| formula | symmetry | case | method | remark | substitutional energy [eV] |
|---|---|---|---|---|---|
| La2CoZnBi | P4/mmm | Mg substituting for Zn, 1 in 6 | r2SCAN | doubtful: it includes the strain energy of another functional's geometry | 0.29 |
| triclinic Al3As4Ga4Sb3 | P1 | substitutional C impurity at the As site (C_As) (site 3 of 4), 1 in every 8 substituted | r2SCAN | doubtful | 2.64 |
| triclinic AgC4NH3I | P-1 | substitutional Ga impurity at the C site (Ga_C) (site 3 of 4), 1 in every 16 substituted | HSE06+D3(BJ) | doubtful: it includes the strain energy of another functional's geometry | 2.60 |
| orthorhombic CdCu2S4Si | Pmn2_1 | substitutional W impurity at the Cd site (W_Cd), 1 in every 4 substituted | MACE-MPA-0 (machine-learned potential) | - | 2.93 |
| cubic Cu4InTb | F-43m | substitutional Ag impurity at the Cu site (Ag_Cu), 1 in every 16 substituted | r2SCAN | doubtful: it includes the strain energy of another functional's geometry | 0.26 |
| tetragonal LaPd2Y | P4/mmm | substitutional Pt impurity at the Pd site (Pt_Pd), 1 in every 16 substituted | r2SCAN+rVV10 | - | -0.81 |
| monoclinic Al6As3P2Sb | Pm | substitutional S impurity at the P site (S_P) (site 2 of 2), 1 in every 8 substituted | HSE06 | - | 0.64 |
| Ba3ScZr2O9 | P-3m1 | Sr substituting for Ba (site 2 of 2), 1 in 6 | r2SCAN+SOC | - | 0.25 |
| PdWP2 | P63/mmc | As substituting for P, 1 in 16 | PBEsol | - | 0.66 |
| BaNbNiAs2 | I-4m2 | Sb substituting for As, 1 in 10 | PBEsol | - | 0.90 |
| ilmenite-type GeMgO3 | R-3 | substitutional C impurity at the Ge site (C_Ge), 1 in every 8 substituted | PBEsol | - | 3.39 |
| monoclinic CaLa2NSn | P2/m | substitutional C impurity at the N site (C_N), 1 in every 6 substituted | LDA | doubtful: it includes the strain energy of another functional's geometry | 3.43 |